DFT-r2SCAN predicts that W at the (10-13)[1-210] symmetric tilt grain boundary in hcp Ru (one solute atom per 0.67 nm²) (remark: not checked against measurements; the host has moments that may be an artifact) has a free-surface segregation energy from a substitutional site in bulk Ru (negative if bound) (solute at its most stable site on either fracture surface) of -0.26 eV.
DFT-r2SCAN gives zirconium at the coincidence interface joining Ru(0001) to β-Si3N4(0001) (one solute atom per 1.58 nm², matched at 25:3 surface cells, rotated by 30°, Si3N4 strained by 2.6% and 2.6%) (remark: not checked against measurements; an idealized interface, with no sites tried inside the Si3N4) a free-surface segregation energy from a substitutional site in bulk Ru (negative if bound) (solute on the Ru fracture surface) of -1.56 eV.
DFT-r2SCAN gives Ta at the coincidence interface of Ru(0001) with Al-terminated α-Al2O3(0001) (one solute atom per 0.76 nm², matched at 3:1 surface cells, rotated by 30°, Al2O3 strained by -1.6% and -1.6%) (remark: not checked against measurements; an idealized interface, with no sites tried inside the Al2O3; the cell's two interfaces act on each other across the thin layer; a lower structure may exist; a lower, rearranged form isn't counted) a free-surface segregation energy from a substitutional site in bulk Ru (negative if bound) (solute on the Ru fracture surface) of -0.41 eV.
DFT-r2SCAN predicts that Ti at the coincidence interface of Ru(0001) with Ti(0001) (one solute atom per 1.01 nm², matched at 16:13 surface cells, rotated by 13.9°, Ti strained by 2.2% and 2.2%) (remark: not checked against measurements; an idealized interface, with no sites tried inside the Ti; the conductor would break within itself first) has a free-surface segregation energy from a substitutional site in bulk Ru (negative if bound) (solute on the Ru fracture surface) of -0.63 eV.